Calculated properties

r2SCAN+rVV10 predicts that wurtzite AlN with 16.7% Sc on the cation sublattice ((0001) film at -1% biaxial strain, one quasi-random Al40Sc8N48 cell, lowest unconstrained path found for polarization reversal in 48 formula units) has a volume per cation site at the transition state of 22.09 Å³, a transition-state c/a ratio of 1.635 and a calculated bandgap energy (at the transition state) of 4.0 eV.
PBEsol + Kubo-Greenwood gives random substitution of carbon by chlorine in WC [P-6m2] (5.9 per 100 lattice sites, or 12% of the C sites, atoms at rest, averaged over directions) (remark: not checked against measurements; over 15% unsure, as the sampled cells differ) a residual (zero-temperature) resistivity of 94.3 μΩ-cm and a ratio of residual resistivity ρ_0 to defect content of 16 μΩ cm per % of sites.
r2SCAN on r2SCAN+rVV10 geometries predicts that the reaction Si-C + HF → Si-F + H-C of one molecule with one Si-C bond in H-free amorphous silicon oxycarbide with 9 at.% C (Si42C10O64 model) (at one 2.05 Å bond picked for a low transition state, with the attacked Si bonded to 2 O and 2 C, and the leaving C to 4 Si at angles of 100°, 101° and 113° to the bond) (remark: the same calculation in r2SCAN+rVV10 missed its lab check on reaction energies; the glass is a bond-switching model) has a net reaction energy E_rxn (reference: molecule in vacuum and empty glass matrix, negative values favorable) of -1.35 eV.
rev-vdW-DF2 predicts that CH3CHCH/δ-Ni2Si(100) (Ni-terminated, axes b < a < c) (remark: this method missed its lab check) has an E_f (vs. CH4(g), H2(g)) of 2.19 eV.
scalar-relativistic ωB97M-V predicts that an isolated pair of neutral B and Y atoms (lowest electronic state found, relative to the separate atoms) (remark: not checked against measurements) has an interatomic potential at 1.5 Å of 2.882 eV, an interatomic potential at 1.6 Å of 1.329 eV, an interatomic potential at 1.8 Å of -0.333 eV and an interatomic potential at 2 Å of -1.596 eV.
HSE06-D3//r2SCAN+rVV10 predicts that CF2 adsorbed on the α-cristobalite SiO2 (101) surface with 2.4 OSiMe3 nm⁻² and 2.4 OH nm⁻² (coverage 0.61 per nm², reacted: CHF2 (with H from the surface, on C)) (remark: not checked against measurements; one of several forms of this termination; other products may be lower) has a reactive adsorption energy E_ads vs. gas-phase adsorbate (more negative = stronger binding) of -2.83 eV.
LAK on r2SCAN geometries predicts that an O atom (bonded to 1 In and 2 Ga at 1.86 to 2.13 Å) in a-InGaZnO4 (cooling rate 3 K/ps) (defect-free, quenched sample 7) (remark: such values missed their lab check; a learned potential made the glass) has a ¹⁷O C_Q of 5.46 MHz.
r2SCAN with semicore states predicts that an In atom (bonded to 5 O at 2.06 to 2.20 Å) in amorphous In-Ga mixed oxide with a molar In-to-Ga ratio of 2:1 (defect-free, quenched sample 2) (remark: such values missed their lab check, which had only other elements; a learned potential made the glass) has a C_Q(¹¹⁵In) of 199 MHz.
HSE06-D3(BJ)//r2SCAN+rVV10 predicts that m-HfO2(-111), clean surface (1.31 nm² cell) has a valence band maximum of the slab relative to vacuum of -7.54 eV and a LUMO level of the slab relative to vacuum of -1.87 eV.
r2SCAN-D4//ωB97X-D3(BJ) predicts that the gas-phase dissociative ionization e⁻ + HfCpMe2 → HfMe2⁺ + Cp + 2 e⁻ (remark: not checked against measurements) has a thermochemical onset at 0 K of 10.65 eV.
RPBE + transition-state theory with a kT/h prefactor gives an O vacancy near the interface of SiO2 on the ±c polar faces of 4H-SiC (0.9 Å into the amorphous SiO2 from interface 1, the Si face, (0001), of 4H-SiC against SiO2, total charge 0, reaction: Si-Si + H2O → Si-OH + H-Si) (remark: one path at one site in one model; the bonds that change differ from those named; an end point may not be fully relaxed; more than one step, with one saddle converged; not checked against measurements) a base-10 logarithm of the zero-point-corrected forward rate in s⁻¹ at 125 °C of -15.1, a base-10 logarithm of the zero-point-corrected forward rate in s⁻¹ at 400 °C of -3.4, a common logarithm of the zero-point-corrected back-reaction rate in s⁻¹ at 125 °C of -13.5 and a common logarithm of the zero-point-corrected back-reaction rate in s⁻¹ at 400 °C of -2.5.
DFT-r2SCAN predicts that an O atom (neighbours In at 2.08 Å (which has 5 O), In at 2.15 Å (6 O), In at 2.15 Å (6 O); 3.3 Å from the defect) at an O vacancy holding one H (charge +1; as H on metal; the missing O was bonded to 3 In; nearest metals In at 2.3 Å, In at 2.7 Å, In at 2.8 Å, In at 2.8 Å and In at 3.6 Å) in a-In2O3 (remark: not checked against measurements; a learned potential made the glass; without the cell's charged background, about 0.2 eV higher per unit of positive charge; with the core hole its sign may differ) has an O 1s XPS binding energy shift (initial-state approximation) referenced to the mean of all O sites in the defect-free film of -0.29 eV and an O 1s binding energy shift without final-state effects, relative to the same atom in the absence of the defect of 0.24 eV.
DFT-r2SCAN predicts that an In atom (neighbours O at 2.16, 2.18, 2.19, 2.21, 2.29 and 2.36 Å; nearest metal In at 3.32 Å; 5.32 Å from the defect) at an O vacancy (charge +1; the missing O was bonded to 1 In and 2 Zn; nearest metals In at 2.0 Å, Zn at 2.1 Å, Zn at 2.2 Å, In at 3.3 Å and Ga at 3.5 Å) in amorphous 3:1:2 indium-gallium-zinc oxide (remark: a learned potential made the glass; this form is never the stable one in HSE06) has a l = 0 component of the spin population in the atom's PAW augmentation sphere of 0.002 electrons, an atomic p spin population (PAW sphere) of 0.000 electrons and an on-site d spin population (PAW sphere) of 0.000 electrons.
ωB97M(2)//PBE0-D3(BJ) gives the gas-phase reaction InCl3(NCMe) → InCl3 + MeCN (NCMe: acetonitrile) (remark: this method missed its lab check) a bond dissociation enthalpy, ΔH_298 of 89.8 kJ/mol.
ωB97M-V/SMD//B3LYP-D4 gives H3PO4-assisted hydrolysis of the Si–O bond in the silicon oxynitride cluster model Si(NH2)(OH)2-OSiH3 in aqueous solution (3 further explicit waters, etchant at 1 mol/L, associative path) (remark: this method missed its lab check) an electronic energy of the pre-reaction complex with respect to the separated reactants of -70.3 kJ/mol, a ΔE‡_el (separated reactants → TS1, Si-O bond formation) of -66.9 kJ/mol, a ΔE_elec of the first intermediate (adduct) vs. separated reactants of -77.6 kJ/mol, an electronic energy of TS2 (H transfer) relative to the separated reactants of -68.2 kJ/mol, an INT2 (adduct) electronic energy relative to infinitely separated reactants of -80.9 kJ/mol and an electronic energy change from the separated reactants to transition state 3 (hydrogen transfer) of -58.9 kJ/mol.
ωB97M-V/C-PCM//B3LYP-D4 gives the aqueous oxidation of the Si-Si bond of SiH-Si across the dimer of a nine-atom cage cut from Si(100) and capped with H (a cluster model of silicon) by HO2⁻ (3 further explicit waters, etchant at 1 mol/L, multistep oxidation) (remark: this method missed its lab check; the change with temperature is unreliable) a per-bond log10 TST rate (rate in s⁻¹) for 1 M etchant at T = 80 °C of 5.5.